Computed values

## reaction Al(N(CH3)2)2(CH3)* → Al(N(CH3)2)(CH3)* + N(CH3)2* on Al-terminated D023-ZrAl3(110)
harmonic transition-state theory on rev-vdW-DF2 results
remark: this method missed its lab check on barriers
log10(k1/s⁻¹), forward step, T = 200 °C: 7.2
log10(k1/s⁻¹), forward step, T = 300 °C: 8.3
log10(k1/s⁻¹), forward step, T = 400 °C: 9.1
lg(k_rev/s⁻¹) at 300 °C, site-normalised, unit coverages: 3.6
log10 of the reactive sticking probability at 300 °C: 0.0

## CCHCHCHC(ads) → CHCHC(ads) + CHC(ads) on O-covered Rh(211), initial O coverage 5.6 atoms nm⁻², A = 1.07 nm²
harmonic transition-state theory on r2SCAN+rVV10//rev-vdW-DF2 results
remark: the same calculation in rev-vdW-DF2 missed its lab check on clean surfaces' barriers; the layer rearranges into a higher form than its reference, and a lower one may exist; the search may have missed a lower arrangement of the layer; the slab's lower magnetic state isn't used
log10(k1/s⁻¹), forward step, T = 200 °C: -3.8
log10(k1/s⁻¹), forward step, T = 300 °C: -0.8
log10(k1/s⁻¹), forward step, T = 400 °C: 1.3
lg(k_rev/s⁻¹) at 300 °C, site-normalised, unit coverages: 5.1

## elementary step CH3F* → CH3* + F* on the Si-terminated ZrSi2(021) surface, axes c < a < b
harmonic transition-state theory on rev-vdW-DF2 results
remark: this method missed its lab check on barriers; a structure isn't fully relaxed
log10(k1/s⁻¹), forward step, T = 200 °C: 5.9
log10(k1/s⁻¹), forward step, T = 300 °C: 7.2
log10(k1/s⁻¹), forward step, T = 400 °C: 8.2
lg(k_rev/s⁻¹) at 300 °C, site-normalised, unit coverages: -15.3
log10 of the reactive sticking probability at 300 °C: -5.4

## the reaction SiHBr2* → SiHBr* + Br* on Mo/Si-terminated tetragonal MoSi2(110)
harmonic transition-state theory on r2SCAN+rVV10//rev-vdW-DF2 results
remark: the same calculation in rev-vdW-DF2 missed its lab check on barriers; the saddle has no imaginary mode on a rigid slab; the saddle is mainly another motion than the bond's breaking
log10(k1/s⁻¹), forward step, T = 200 °C: 9.9
log10(k1/s⁻¹), forward step, T = 300 °C: 10.5
log10(k1/s⁻¹), forward step, T = 400 °C: 10.8
lg(k_rev/s⁻¹) at 300 °C, site-normalised, unit coverages: 7.9

## the reaction Ta(CH3)3Cl2* → Ta(CH3)2Cl2* + CH3* on Si-terminated TaSi2(10-12) precovered with 17.7 Ta per nm², 1.53 nm² cell
harmonic transition-state theory on r2SCAN+rVV10//rev-vdW-DF2 results
remark: the same calculation in rev-vdW-DF2 missed its lab check on clean surfaces' barriers; the surface itself rearranges; it may split as it lands; the layer has a lower arrangement that the search missed; the saddle is mainly another motion than the bond's breaking; may be too fast, as any rise to the separated fragments isn't counted
log10(k1/s⁻¹), forward step, T = 200 °C: 9.4
log10(k1/s⁻¹), forward step, T = 300 °C: 10.1
log10(k1/s⁻¹), forward step, T = 400 °C: 10.7

## reaction CoO(iPr-amd)* → Co(iPr-amd)* + O* on Co(0001), iPr-amd: N,N'-diisopropylacetamidinate
harmonic transition-state theory on rev-vdW-DF2 results
remark: this method missed its lab check on barriers; the barrier may be far too high, as the path may not begin at the reactant's lowest pose
log10(k1/s⁻¹), forward step, T = 200 °C: 6.3
log10(k1/s⁻¹), forward step, T = 300 °C: 7.7
log10(k1/s⁻¹), forward step, T = 400 °C: 8.6
lg(k_rev/s⁻¹) at 300 °C, site-normalised, unit coverages: 9.8

## reaction Ti(N(CH3)2)2Cl2* → Ti(N(CH3)2)Cl2* + N(CH3)2* on Si-terminated C54-TiSi2(111) precovered with 3.7 N(CH3)2 per nm², A = 1.36 nm²
harmonic transition-state theory on r2SCAN+rVV10//rev-vdW-DF2 results
remark: the same calculation in rev-vdW-DF2 missed its lab check on clean surfaces' barriers; the barrier may be too high, as the path starts above the reactants' lowest state; the layer rearranges into a higher form than its reference, and a lower one may exist; may be too fast, as any rise to the separated fragments isn't counted
log10(k1/s⁻¹), forward step, T = 200 °C: -16.6
log10(k1/s⁻¹), forward step, T = 300 °C: -12.1
log10(k1/s⁻¹), forward step, T = 400 °C: -9.0
log10 of the reactive uptake coefficient at 300 °C, excluding site blocking by the layer: -25.4

## CoH(PF3)4* + H* → Co(PF3)4* + H2* step on Si-terminated CoSi2(111) bearing a H precoverage of 8.1 atoms per nm², A = 1.49 nm²
harmonic transition-state theory on optB88-vdW//rev-vdW-DF2 results
remark: the same calculation in rev-vdW-DF2 missed its lab check on clean surfaces' barriers; the layer has a lower arrangement that the search missed; may be too fast, as any rise to the separated fragments isn't counted; further bonds break past the saddle
log10 k_fwd (s⁻¹ per site, unit coverages) at 200 °C: 1.1
log10 k_fwd (s⁻¹ per site, unit coverages) at 300 °C: 3.3
log10 k_fwd (s⁻¹ per site, unit coverages) at 400 °C: 4.9

## reaction Hf(MeCp)2(NH2)* → Hf(MeCp)(NH2)* + (MeCp)* on Hf/N-terminated HfN(100)
harmonic transition-state theory on r2SCAN+rVV10//rev-vdW-DF2 results
remark: the same calculation in rev-vdW-DF2 missed its lab check on barriers; only an estimate, as no saddle converged
log10(k1/s⁻¹), forward step, T = 200 °C: 12.3
log10(k1/s⁻¹), forward step, T = 300 °C: 12.5
log10(k1/s⁻¹), forward step, T = 400 °C: 12.7
lg(k_rev/s⁻¹) at 300 °C, site-normalised, unit coverages: 4.8

## elementary step CH2CHCH2* → CH2CHCH* + H* on RhAl(110) (Al/Rh termination, Al(CH3) precoverage 4.0 nm⁻²), A = 1.01 nm²
harmonic transition-state theory on rev-vdW-DF2 results
remark: this method missed its lab check on clean surfaces' barriers
log10(k1/s⁻¹), forward step, T = 200 °C: 2.4
log10(k1/s⁻¹), forward step, T = 300 °C: 4.3
log10(k1/s⁻¹), forward step, T = 400 °C: 5.6
lg(k_rev/s⁻¹) at 300 °C, site-normalised, unit coverages: 8.3

## reaction AlH2(N(CH3)2)* → AlH(N(CH3)2)* + H* on Al/Cu-terminated θ-CuAl2(101)
harmonic transition-state theory on rev-vdW-DF2 results
remark: this method missed its lab check on barriers
log10(k1/s⁻¹), forward step, T = 200 °C: 9.7
log10(k1/s⁻¹), forward step, T = 300 °C: 10.3
log10(k1/s⁻¹), forward step, T = 400 °C: 10.8
lg(k_rev/s⁻¹) at 300 °C, site-normalised, unit coverages: 10.2
log10 of the reactive sticking probability at 300 °C: 0.0

## reaction Ru(tmm)(CO)3* → Ru(tmm)(CO)2* + CO* on Al-terminated RuAl(100) precovered with 1.9 tmm per nm², 1.61 nm² cell, tmm: trimethylenemethane
harmonic transition-state theory on r2SCAN+rVV10//rev-vdW-DF2 results
remark: the same calculation in rev-vdW-DF2 missed its lab check on clean surfaces' barriers; may be too fast, as any rise to the separated fragments isn't counted
log10(k1/s⁻¹), forward step, T = 200 °C: 9.6
log10(k1/s⁻¹), forward step, T = 300 °C: 10.2
log10(k1/s⁻¹), forward step, T = 400 °C: 10.6
log10 of the reactive uptake coefficient at 300 °C, excluding site blocking by the layer: 0.0

## reaction Mo(CH2CHCH2)Cp(CO)2* → Mo(cyclo[CCHCHCHCH])(CH2CHCH2)(CO)2* + H* on Mo(321) precovered with 10.8 O per nm², A = 1.67 nm²
harmonic transition-state theory on RPBE//rev-vdW-DF2 results
remark: an adsorbed state may be short-lived; it may split as it lands; the barrier may be far too high, as the path may not begin at the reactant's lowest pose; may be too fast, as any rise to the separated fragments isn't counted; the reactant is unbound in this method, so this means little
log10(k1/s⁻¹), forward step, T = 200 °C: -14.3
log10(k1/s⁻¹), forward step, T = 300 °C: -10.0
log10(k1/s⁻¹), forward step, T = 400 °C: -7.0

## scission of surface-bound CHC into surface-bound CH and a carbon adatom on the Al termination of NiAl(100)
harmonic transition-state theory on optB88-vdW//rev-vdW-DF2 results
remark: the same calculation in rev-vdW-DF2 missed its lab check on barriers
log10(k1/s⁻¹), forward step, T = 200 °C: -2.4
log10(k1/s⁻¹), forward step, T = 300 °C: 0.3
log10(k1/s⁻¹), forward step, T = 400 °C: 2.2
lg(k_rev/s⁻¹) at 300 °C, site-normalised, unit coverages: -7.1

## conversion of adsorbed Ir(acac)(CO)2 into Ir(CH3C(O)CC(CH3)O)(CO)2* and H* on Ir(111) pre-covered with 3.7 NH species nm⁻², 1.61 nm² cell, acac: acetylacetonate
harmonic transition-state theory on optB88-vdW//rev-vdW-DF2 results
remark: the same calculation in rev-vdW-DF2 missed its lab check on clean surfaces' barriers; the layer has a lower arrangement that the search missed; the barrier may be far too high, as the path may not begin at the reactant's lowest pose; the search may have missed a lower arrangement of the layer; may be too fast, as any rise to the separated fragments isn't counted
log10(k1/s⁻¹), forward step, T = 200 °C: 0.7
log10(k1/s⁻¹), forward step, T = 300 °C: 2.7
log10(k1/s⁻¹), forward step, T = 400 °C: 4.2
log10 of the reactive uptake coefficient at 300 °C, excluding site blocking by the layer: 0.0

## the reaction Al(N(CH3)2)2(EtCp)* → Al(N(CH3)2)2* + (EtCp)* on Al/Co-terminated CoAl(110)
harmonic transition-state theory on r2SCAN+rVV10//rev-vdW-DF2 results
remark: the same calculation in rev-vdW-DF2 missed its lab check on barriers; an adsorbate's ring lies on the surface, and has nearly left its metal; the energy of spin polarization is rev-vdW-DF2's; the slab's lower magnetic state isn't used
log10(k1/s⁻¹), forward step, T = 200 °C: 8.3
log10(k1/s⁻¹), forward step, T = 300 °C: 9.3
log10(k1/s⁻¹), forward step, T = 400 °C: 9.9

## elementary step (CH3)2NNH2* → CH3N(CH2)NH2* + H* on CO-covered Ru(0001) with 9.8 preadsorbed CO per nm², A = 1.02 nm²
harmonic transition-state theory on RPBE//rev-vdW-DF2 results
remark: the layer rearranges into a higher form than its reference, and a lower one may exist; may be too fast, as any rise to the separated fragments isn't counted; the reactant is unbound in this method, so this means little
log10(k1/s⁻¹), forward step, T = 200 °C: 5.8
log10(k1/s⁻¹), forward step, T = 300 °C: 7.1
log10(k1/s⁻¹), forward step, T = 400 °C: 8.0

## SiHI2–H bond-breaking step SiH2I2* → SiHI2* + H* on Ni-terminated δ-Ni2Si(100) (b < a < c) with 5.7 Cl nm⁻² preadsorbed, A = 1.05 nm²
harmonic transition-state theory on rev-vdW-DF2 results
remark: this method missed its lab check on clean surfaces' barriers; an adsorbed state may be short-lived; it may split as it lands
log10(k1/s⁻¹), forward step, T = 200 °C: 12.0
log10(k1/s⁻¹), forward step, T = 300 °C: 12.1
log10(k1/s⁻¹), forward step, T = 400 °C: 12.2

## Al(C2H5)2(ads) → Al(C2H5)(ads) + C2H5(ads) on η2-phase CuAl(001), Al/Cu-terminated, Miller indices referred to axes b < c < a
harmonic transition-state theory on r2SCAN+rVV10//rev-vdW-DF2 results
remark: the same calculation in rev-vdW-DF2 missed its lab check on barriers
log10(k1/s⁻¹), forward step, T = 200 °C: 8.3
log10(k1/s⁻¹), forward step, T = 300 °C: 9.1
log10(k1/s⁻¹), forward step, T = 400 °C: 9.6
lg(k_rev/s⁻¹) at 300 °C, site-normalised, unit coverages: 8.2

## reaction Ni(EtCp)2* → Ni(cyclo[C(CHCH3)CHCHCHCH])(EtCp)* + H* on Ni/Si-terminated NiSi(111) precovered with 1.3 (EtCp) per nm², A = 1.54 nm²
harmonic transition-state theory on rev-vdW-DF2 results
remark: this method missed its lab check on clean surfaces' barriers
log10(k1/s⁻¹), forward step, T = 200 °C: 6.3
log10(k1/s⁻¹), forward step, T = 300 °C: 7.6
log10(k1/s⁻¹), forward step, T = 400 °C: 8.6
lg(k_rev/s⁻¹) at 300 °C, site-normalised, unit coverages: -1.6

## reaction Ta(cyclo[CCHCHCHCH])(Cp)* → Ta(Cp)* + cyclo[CCHCHCHCH]* on N-terminated ε-TaN(10-11)
harmonic transition-state theory on optB88-vdW//rev-vdW-DF2 results
remark: the same calculation in rev-vdW-DF2 missed its lab check on barriers; an adsorbate's ring lies on the surface, and has nearly left its metal; a much lower path may exist
log10(k1/s⁻¹), forward step, T = 200 °C: -3.1
log10(k1/s⁻¹), forward step, T = 300 °C: -0.2
log10(k1/s⁻¹), forward step, T = 400 °C: 1.9

## reaction AlH3(N(CH3)3)* → AlH2(N(CH3)3)* + H* on Al-terminated Al3Ta(110) precovered with 3.6 N(CH3)2 per nm², A = 1.4 nm²
harmonic transition-state theory on RPBE//rev-vdW-DF2 results
remark: an adsorbed state may be short-lived; the layer rearranges into a higher form than its reference, and a lower one may exist; only an estimate, as no saddle converged; may be too fast, as any rise to the separated fragments isn't counted; the reactant is unbound in this method, so this means little
log10(k1/s⁻¹), forward step, T = 200 °C: 4.0
log10(k1/s⁻¹), forward step, T = 300 °C: 5.0
log10(k1/s⁻¹), forward step, T = 400 °C: 5.6

## the reaction Ru(C6H6)* → Ru(cyclo[CCHCHCHCHCH])* + H* on Ru/Si-terminated CsCl-type RuSi(110) precovered with 14.4 Si per nm², 0.97 nm² cell
harmonic transition-state theory on optB88-vdW//rev-vdW-DF2 results
remark: the same calculation in rev-vdW-DF2 missed its lab check on clean surfaces' barriers; the surface itself rearranges; the barrier may be too low, as DFT didn't follow the whole path
log10(k1/s⁻¹), forward step, T = 200 °C: -5.5
log10(k1/s⁻¹), forward step, T = 300 °C: -2.2
log10(k1/s⁻¹), forward step, T = 400 °C: 0.2
lg(k_rev/s⁻¹) at 300 °C, site-normalised, unit coverages: 0.6

## loss of one H atom from adsorbed CH3 to the surface, forming CH2* and H*, on Al-terminated Ni2Al3(10-11)
harmonic transition-state theory on r2SCAN+rVV10//rev-vdW-DF2 results
remark: the same calculation in rev-vdW-DF2 missed its lab check on barriers
log10(k1/s⁻¹), forward step, T = 200 °C: -2.9
log10(k1/s⁻¹), forward step, T = 300 °C: -0.3
log10(k1/s⁻¹), forward step, T = 400 °C: 1.5
lg(k_rev/s⁻¹) at 300 °C, site-normalised, unit coverages: -0.3